First-principles data

With GGA-PBE, we obtain for Mg2FeCuSb2 [Pnma] a net magnetic moment of 0.0 μB per atom. Calculations on zircon-type ScAsO4 [I41/amd] with MACE-MPA-0 (machine-learned potential) yield a volume of 12 Å³ per atom.